Computed values

Calculations on D1a Ni4W (r2SCAN structure) with LAK + Boltzmann transport with a constant mean free path (remark: the same calculation in r2SCAN missed its lab check) yield a normal Hall coefficient at 295 K (low field along a, negative for n-type conduction) of 0.914 ×10⁻¹⁰ m³/C, an ordinary Hall resistivity per unit field ρ_H/B at 295 K for weak B along c (negative for electron-like conduction) of 1.60 ×10⁻¹⁰ m³/C and an ordinary R_H at 295 K (low-field limit, directional average, negative if electron-like) of 1.14 ×10⁻¹⁰ m³/C.

Calculations on tetragonal AlPt3 (space group P4/mbm) (r2SCAN structure) with r2SCAN + Boltzmann transport with a constant relaxation time (remark: this method missed its lab check on Hall coefficients for a constant mean free path; the mean Hall coefficient's sign depends on the scattering that is assumed) yield a normal Hall coefficient at 295 K (low field along a, negative for n-type conduction) of 1.33 ×10⁻¹⁰ m³/C, an ordinary Hall resistivity per unit field ρ_H/B at 295 K for weak B along c (negative for electron-like conduction) of 3.24 ×10⁻¹⁰ m³/C and an ordinary R_H at 295 K (low-field limit, directional average, negative if electron-like) of 1.97 ×10⁻¹⁰ m³/C.

Calculations on CaAgBi (space group P63/mmc) (r2SCAN structure) with PBEsol + Boltzmann transport with a constant relaxation time (remark: the same calculation in r2SCAN missed its lab check on Hall coefficients for a constant mean free path; without dispersion, so weakly bound layers or chains may lie too far apart; its Fermi surface is small, so slight doping could change this greatly; the mean Hall coefficient's sign depends on the scattering that is assumed; so anisotropic that a polycrystal's value can lie far from the mean) yield a normal Hall coefficient at 295 K (low field along a, negative for n-type conduction) of 33.3 ×10⁻¹⁰ m³/C, an ordinary Hall resistivity per unit field ρ_H/B at 295 K for weak B along c (negative for electron-like conduction) of -15.7 ×10⁻¹⁰ m³/C and an ordinary R_H at 295 K (low-field limit, directional average, negative if electron-like) of 17.0 ×10⁻¹⁰ m³/C.

With PBEsol + Boltzmann transport with a constant mean free path, we obtain for B4NiSc (space group Pbam) (r2SCAN structure, axes c < a < b) (remark: the same calculation in r2SCAN missed its lab check; the mean Hall coefficient's sign depends on the scattering that is assumed; so anisotropic that a polycrystal's value can lie far from the mean) a normal Hall coefficient at 295 K (low field along a, negative for n-type conduction) of -1.92 ×10⁻¹⁰ m³/C, an ordinary Hall effect (OHE) coefficient in a weak b-axis magnetic field at 295 K (negative for electrons) of -3.73 ×10⁻¹⁰ m³/C, an ordinary Hall resistivity per unit field ρ_H/B at 295 K for weak B along c (negative for electron-like conduction) of 5.04 ×10⁻¹⁰ m³/C and an ordinary R_H at 295 K (low-field limit, directional average, negative if electron-like) of -0.203 ×10⁻¹⁰ m³/C.

With r2SCAN+SOC + Boltzmann transport with a constant mean free path, we obtain for AsCuPtS2 (space group Cmc21) (r2SCAN structure, axes a < c < b) (remark: the same calculation in r2SCAN missed its lab check; its Fermi surface is small, so slight doping could change this greatly; it has a gap, or nearly one, in some functional, so may be no metal) a normal Hall coefficient at 295 K (low field along a, negative for n-type conduction) of -464 ×10⁻¹⁰ m³/C, an ordinary Hall effect (OHE) coefficient in a weak b-axis magnetic field at 295 K (negative for electrons) of -166 ×10⁻¹⁰ m³/C, an ordinary Hall resistivity per unit field ρ_H/B at 295 K for weak B along c (negative for electron-like conduction) of -94.5 ×10⁻¹⁰ m³/C and an ordinary R_H at 295 K (low-field limit, directional average, negative if electron-like) of -242 ×10⁻¹⁰ m³/C.

Calculations on rhombohedral silver antimony telluride (r2SCAN structure) with r2SCAN+SOC + Boltzmann transport with a constant mean free path (remark: the same calculation in r2SCAN missed its lab check; without dispersion, so weakly bound layers or chains may lie too far apart; the lattice has imaginary phonons at 295 K in one or more functionals; the mean Hall coefficient's sign depends on the scattering that is assumed) yield a normal Hall coefficient at 295 K (low field along a, negative for n-type conduction) of 13.3 ×10⁻¹⁰ m³/C, an ordinary Hall resistivity per unit field ρ_H/B at 295 K for weak B along c (negative for electron-like conduction) of 16.5 ×10⁻¹⁰ m³/C and an ordinary R_H at 295 K (low-field limit, directional average, negative if electron-like) of 14.4 ×10⁻¹⁰ m³/C.

With r2SCAN + Boltzmann transport with a constant relaxation time, we obtain for Ta2Te3 (space group C2/m) (r2SCAN structure, axes b < c < a) (remark: this method missed its lab check on Hall coefficients for a constant mean free path; without dispersion, so weakly bound layers or chains may lie too far apart; so anisotropic that a polycrystal's value can lie far from the mean) an ordinary R_H at 295 K (low-field limit, directional average, negative if electron-like) of -8.11 ×10⁻¹⁰ m³/C.

With LAK + Boltzmann transport with a constant mean free path, we obtain for Au2SnY2 (space group P42/mnm) (r2SCAN structure) (remark: the same calculation in r2SCAN missed its lab check; so anisotropic that a polycrystal's value can lie far from the mean) a normal Hall coefficient at 295 K (low field along a, negative for n-type conduction) of -6.45 ×10⁻¹⁰ m³/C, an ordinary Hall resistivity per unit field ρ_H/B at 295 K for weak B along c (negative for electron-like conduction) of 4.97 ×10⁻¹⁰ m³/C and an ordinary R_H at 295 K (low-field limit, directional average, negative if electron-like) of -2.64 ×10⁻¹⁰ m³/C.

Calculations on CaInPd (space group Pnma) (r2SCAN structure, axes b < a < c) with r2SCAN+SOC + Boltzmann transport with a constant mean free path (remark: the same calculation in r2SCAN missed its lab check; a component's sign depends on the scattering that is assumed; so anisotropic that a polycrystal's value can lie far from the mean) yield a normal Hall coefficient at 295 K (low field along a, negative for n-type conduction) of 3.71 ×10⁻¹⁰ m³/C, an ordinary Hall effect (OHE) coefficient in a weak b-axis magnetic field at 295 K (negative for electrons) of -0.156 ×10⁻¹⁰ m³/C, an ordinary Hall resistivity per unit field ρ_H/B at 295 K for weak B along c (negative for electron-like conduction) of 2.59 ×10⁻¹⁰ m³/C and an ordinary R_H at 295 K (low-field limit, directional average, negative if electron-like) of 2.05 ×10⁻¹⁰ m³/C.

With r2SCAN + Boltzmann transport with a constant relaxation time, we obtain for hafnium silicon selenide (HfSiSe) (space group P4/nmm) (r2SCAN structure) (remark: this method missed its lab check on Hall coefficients for a constant mean free path; so anisotropic that a polycrystal's value can lie far from the mean) a normal Hall coefficient at 295 K (low field along a, negative for n-type conduction) of -14.2 ×10⁻¹⁰ m³/C, an ordinary Hall resistivity per unit field ρ_H/B at 295 K for weak B along c (negative for electron-like conduction) of 3.17 ×10⁻¹⁰ m³/C and an ordinary R_H at 295 K (low-field limit, directional average, negative if electron-like) of -8.42 ×10⁻¹⁰ m³/C.

Calculations on CrB-type vanadium monoboride (r2SCAN structure, axes c < a < b) with r2SCAN + Boltzmann transport with a constant relaxation time (remark: this method missed its lab check on Hall coefficients for a constant mean free path) yield a normal Hall coefficient at 295 K (low field along a, negative for n-type conduction) of -6.57 ×10⁻¹⁰ m³/C, an ordinary Hall effect (OHE) coefficient in a weak b-axis magnetic field at 295 K (negative for electrons) of -3.32 ×10⁻¹⁰ m³/C, an ordinary Hall resistivity per unit field ρ_H/B at 295 K for weak B along c (negative for electron-like conduction) of -10.2 ×10⁻¹⁰ m³/C and an ordinary R_H at 295 K (low-field limit, directional average, negative if electron-like) of -6.68 ×10⁻¹⁰ m³/C.

With r2SCAN+SOC + Boltzmann transport with a constant mean free path, we obtain for Rh3Te2 (space group Cmcm) (r2SCAN structure, axes a < c < b) (remark: the same calculation in r2SCAN missed its lab check; the mean Hall coefficient's sign depends on the scattering that is assumed; so anisotropic that a polycrystal's value can lie far from the mean) a normal Hall coefficient at 295 K (low field along a, negative for n-type conduction) of -4.23 ×10⁻¹⁰ m³/C, an ordinary Hall effect (OHE) coefficient in a weak b-axis magnetic field at 295 K (negative for electrons) of 1.27 ×10⁻¹⁰ m³/C, an ordinary Hall resistivity per unit field ρ_H/B at 295 K for weak B along c (negative for electron-like conduction) of 1.71 ×10⁻¹⁰ m³/C and an ordinary R_H at 295 K (low-field limit, directional average, negative if electron-like) of -0.416 ×10⁻¹⁰ m³/C.

With HSE06 + Boltzmann transport with a constant relaxation time, we obtain for Cr3Si-type triniobium aluminide (r2SCAN structure) (remark: the same calculation in r2SCAN missed its lab check on Hall coefficients for a constant mean free path; the lattice has imaginary phonons at 295 K in one or more functionals) a low-field ordinary Hall constant at 295 K (positive if hole-like) of -0.553 ×10⁻¹⁰ m³/C.

Calculations on Nb6Zn7 (space group R-3m) (r2SCAN structure) with r2SCAN+SOC + Boltzmann transport with a constant mean free path (remark: the same calculation in r2SCAN missed its lab check) yield a normal Hall coefficient at 295 K (low field along a, negative for n-type conduction) of 5.66 ×10⁻¹⁰ m³/C, an ordinary Hall resistivity per unit field ρ_H/B at 295 K for weak B along c (negative for electron-like conduction) of -30.8 ×10⁻¹⁰ m³/C and an ordinary R_H at 295 K (low-field limit, directional average, negative if electron-like) of -6.48 ×10⁻¹⁰ m³/C.

Calculations on Ag2BiO3 (space group Pnna) (r2SCAN structure, axes a < b < c) with HSE06 + Boltzmann transport with a constant mean free path (remark: the same calculation in r2SCAN missed its lab check; its Fermi surface is small, so slight doping could change this greatly; so anisotropic that a polycrystal's value can lie far from the mean) yield a normal Hall coefficient at 295 K (low field along a, negative for n-type conduction) of -650 ×10⁻¹⁰ m³/C, an ordinary Hall effect (OHE) coefficient in a weak b-axis magnetic field at 295 K (negative for electrons) of -379 ×10⁻¹⁰ m³/C, an ordinary Hall resistivity per unit field ρ_H/B at 295 K for weak B along c (negative for electron-like conduction) of 438 ×10⁻¹⁰ m³/C and an ordinary R_H at 295 K (low-field limit, directional average, negative if electron-like) of -197 ×10⁻¹⁰ m³/C.

Calculations on D022 tantalum trialuminide (r2SCAN structure) with PBEsol + Boltzmann transport with a constant relaxation time (remark: the same calculation in r2SCAN missed its lab check on Hall coefficients for a constant mean free path; the mean Hall coefficient's sign depends on the scattering that is assumed) yield a normal Hall coefficient at 295 K (low field along a, negative for n-type conduction) of -46.5 ×10⁻¹⁰ m³/C, an ordinary Hall resistivity per unit field ρ_H/B at 295 K for weak B along c (negative for electron-like conduction) of 30.8 ×10⁻¹⁰ m³/C and an ordinary R_H at 295 K (low-field limit, directional average, negative if electron-like) of -20.7 ×10⁻¹⁰ m³/C.

Calculations on IrSnY (space group Pnma) (r2SCAN structure, axes b < a < c) with r2SCAN+SOC + Boltzmann transport with a constant relaxation time (remark: the same calculation in r2SCAN missed its lab check on Hall coefficients for a constant mean free path; a component's sign depends on the scattering that is assumed; so anisotropic that a polycrystal's value can lie far from the mean) yield a normal Hall coefficient at 295 K (low field along a, negative for n-type conduction) of 8.88 ×10⁻¹⁰ m³/C, an ordinary Hall effect (OHE) coefficient in a weak b-axis magnetic field at 295 K (negative for electrons) of 2.75 ×10⁻¹⁰ m³/C, an ordinary Hall resistivity per unit field ρ_H/B at 295 K for weak B along c (negative for electron-like conduction) of 2.29 ×10⁻¹⁰ m³/C and an ordinary R_H at 295 K (low-field limit, directional average, negative if electron-like) of 4.64 ×10⁻¹⁰ m³/C.

With HSE06 + Boltzmann transport with a constant mean free path, we obtain for Ba5Ga5Pb (space group P-6m2) (r2SCAN structure) (remark: the same calculation in r2SCAN missed its lab check; may not be converged) a normal Hall coefficient at 295 K (low field along a, negative for n-type conduction) of 14.5 ×10⁻¹⁰ m³/C, an ordinary Hall resistivity per unit field ρ_H/B at 295 K for weak B along c (negative for electron-like conduction) of -1.08 ×10⁻¹⁰ m³/C and an ordinary R_H at 295 K (low-field limit, directional average, negative if electron-like) of 9.33 ×10⁻¹⁰ m³/C.

With HSE06 + Boltzmann transport with a constant mean free path, we obtain for AlPt2 (space group Pmma) (r2SCAN structure, axes b < c < a) (remark: the same calculation in r2SCAN missed its lab check; the mean Hall coefficient's sign depends on the scattering that is assumed) a normal Hall coefficient at 295 K (low field along a, negative for n-type conduction) of 1.54 ×10⁻¹⁰ m³/C, an ordinary Hall effect (OHE) coefficient in a weak b-axis magnetic field at 295 K (negative for electrons) of 4.04 ×10⁻¹⁰ m³/C, an ordinary Hall resistivity per unit field ρ_H/B at 295 K for weak B along c (negative for electron-like conduction) of 16.6 ×10⁻¹⁰ m³/C and an ordinary R_H at 295 K (low-field limit, directional average, negative if electron-like) of 7.40 ×10⁻¹⁰ m³/C.

Calculations on β1-InMg3 (r2SCAN structure) with HSE06 + Boltzmann transport with a constant relaxation time (remark: the same calculation in r2SCAN missed its lab check on Hall coefficients for a constant mean free path) yield a normal Hall coefficient at 295 K (low field along a, negative for n-type conduction) of 0.927 ×10⁻¹⁰ m³/C, an ordinary Hall resistivity per unit field ρ_H/B at 295 K for weak B along c (negative for electron-like conduction) of -0.731 ×10⁻¹⁰ m³/C and an ordinary R_H at 295 K (low-field limit, directional average, negative if electron-like) of 0.374 ×10⁻¹⁰ m³/C.

With PBEsol + Boltzmann transport with a constant relaxation time, we obtain for Li2AuTl (space group F-43m) (r2SCAN structure) (remark: the same calculation in r2SCAN missed its lab check on Hall coefficients for a constant mean free path; the lattice has imaginary phonons at 295 K in one or more functionals) a low-field ordinary Hall constant at 295 K (positive if hole-like) of 1.24 ×10⁻¹⁰ m³/C.

Calculations on CuAl2-type RhZr2 (r2SCAN structure) with LAK + Boltzmann transport with a constant mean free path (remark: the same calculation in r2SCAN missed its lab check; the lattice has imaginary phonons at 295 K in one or more functionals) yield a normal Hall coefficient at 295 K (low field along a, negative for n-type conduction) of 1.33 ×10⁻¹⁰ m³/C, an ordinary Hall resistivity per unit field ρ_H/B at 295 K for weak B along c (negative for electron-like conduction) of -0.418 ×10⁻¹⁰ m³/C and an ordinary R_H at 295 K (low-field limit, directional average, negative if electron-like) of 0.749 ×10⁻¹⁰ m³/C.

With r2SCAN+SOC + Boltzmann transport with a constant relaxation time, we obtain for LiAuSn (space group P63/mmc) (r2SCAN structure) (remark: the same calculation in r2SCAN missed its lab check on Hall coefficients for a constant mean free path) a normal Hall coefficient at 295 K (low field along a, negative for n-type conduction) of 1.27 ×10⁻¹⁰ m³/C, an ordinary Hall resistivity per unit field ρ_H/B at 295 K for weak B along c (negative for electron-like conduction) of 6.18 ×10⁻¹⁰ m³/C and an ordinary R_H at 295 K (low-field limit, directional average, negative if electron-like) of 2.91 ×10⁻¹⁰ m³/C.

With PBEsol + Boltzmann transport with a constant mean free path, we obtain for Ir5La (space group P6/mmm) (r2SCAN structure) (remark: the same calculation in r2SCAN missed its lab check) a normal Hall coefficient at 295 K (low field along a, negative for n-type conduction) of 1.31 ×10⁻¹⁰ m³/C, an ordinary Hall resistivity per unit field ρ_H/B at 295 K for weak B along c (negative for electron-like conduction) of 1.98 ×10⁻¹⁰ m³/C and an ordinary R_H at 295 K (low-field limit, directional average, negative if electron-like) of 1.53 ×10⁻¹⁰ m³/C.

With LAK + Boltzmann transport with a constant mean free path, we obtain for AuInLi2 (space group F-43m) (r2SCAN structure) (remark: the same calculation in r2SCAN missed its lab check) a low-field ordinary Hall constant at 295 K (positive if hole-like) of 0.634 ×10⁻¹⁰ m³/C.

Calculations on Cd2LaPd (space group Cmcm) (r2SCAN structure, axes a < c < b) with r2SCAN + Boltzmann transport with a constant mean free path (remark: this method missed its lab check; a component's sign depends on the scattering that is assumed; so anisotropic that a polycrystal's value can lie far from the mean) yield a normal Hall coefficient at 295 K (low field along a, negative for n-type conduction) of 1.75 ×10⁻¹⁰ m³/C, an ordinary Hall effect (OHE) coefficient in a weak b-axis magnetic field at 295 K (negative for electrons) of 4.82 ×10⁻¹⁰ m³/C, an ordinary Hall resistivity per unit field ρ_H/B at 295 K for weak B along c (negative for electron-like conduction) of 4.19 ×10⁻¹⁰ m³/C and an ordinary R_H at 295 K (low-field limit, directional average, negative if electron-like) of 3.59 ×10⁻¹⁰ m³/C.

With LAK + Boltzmann transport with a constant mean free path, we obtain for BiNi2Y5 (space group I4/mcm) (r2SCAN structure) (remark: the same calculation in r2SCAN missed its lab check) a normal Hall coefficient at 295 K (low field along a, negative for n-type conduction) of 5.10 ×10⁻¹⁰ m³/C, an ordinary Hall resistivity per unit field ρ_H/B at 295 K for weak B along c (negative for electron-like conduction) of -5.41 ×10⁻¹⁰ m³/C and an ordinary R_H at 295 K (low-field limit, directional average, negative if electron-like) of 1.60 ×10⁻¹⁰ m³/C.

With HSE06 + Boltzmann transport with a constant mean free path, we obtain for C15 Pt2Sr (r2SCAN structure) (remark: the same calculation in r2SCAN missed its lab check; the mean Hall coefficient's sign depends on the scattering that is assumed) a low-field ordinary Hall constant at 295 K (positive if hole-like) of -2.53 ×10⁻¹⁰ m³/C.

Calculations on LaZn2 (space group Imma) (r2SCAN structure, axes a < c < b) with HSE06 + Boltzmann transport with a constant relaxation time (remark: the same calculation in r2SCAN missed its lab check on Hall coefficients for a constant mean free path) yield a normal Hall coefficient at 295 K (low field along a, negative for n-type conduction) of -1.08 ×10⁻¹⁰ m³/C, an ordinary Hall effect (OHE) coefficient in a weak b-axis magnetic field at 295 K (negative for electrons) of -5.31 ×10⁻¹⁰ m³/C, an ordinary Hall resistivity per unit field ρ_H/B at 295 K for weak B along c (negative for electron-like conduction) of 2.57 ×10⁻¹⁰ m³/C and an ordinary R_H at 295 K (low-field limit, directional average, negative if electron-like) of -1.27 ×10⁻¹⁰ m³/C.

With r2SCAN + Boltzmann transport with a constant mean free path, we obtain for LiNi2P2 (space group I4/mmm) (r2SCAN structure) (remark: this method missed its lab check; a component's sign depends on the scattering that is assumed) a normal Hall coefficient at 295 K (low field along a, negative for n-type conduction) of -1.96 ×10⁻¹⁰ m³/C, an ordinary Hall resistivity per unit field ρ_H/B at 295 K for weak B along c (negative for electron-like conduction) of 0.413 ×10⁻¹⁰ m³/C and an ordinary R_H at 295 K (low-field limit, directional average, negative if electron-like) of -1.17 ×10⁻¹⁰ m³/C.

With PBEsol + Boltzmann transport with a constant relaxation time, we obtain for Pd5SeTl (space group P4/mmm) (r2SCAN structure) (remark: the same calculation in r2SCAN missed its lab check on Hall coefficients for a constant mean free path) a normal Hall coefficient at 295 K (low field along a, negative for n-type conduction) of 0.845 ×10⁻¹⁰ m³/C, an ordinary Hall resistivity per unit field ρ_H/B at 295 K for weak B along c (negative for electron-like conduction) of -4.09 ×10⁻¹⁰ m³/C and an ordinary R_H at 295 K (low-field limit, directional average, negative if electron-like) of -0.800 ×10⁻¹⁰ m³/C.

Calculations on CuLuSn (space group P63/mmc) (r2SCAN structure) with r2SCAN + Boltzmann transport with a constant relaxation time (remark: this method missed its lab check on Hall coefficients for a constant mean free path; the mean Hall coefficient's sign depends on the scattering that is assumed) yield a normal Hall coefficient at 295 K (low field along a, negative for n-type conduction) of 1.67 ×10⁻¹⁰ m³/C, an ordinary Hall resistivity per unit field ρ_H/B at 295 K for weak B along c (negative for electron-like conduction) of 3.62 ×10⁻¹⁰ m³/C and an ordinary R_H at 295 K (low-field limit, directional average, negative if electron-like) of 2.32 ×10⁻¹⁰ m³/C.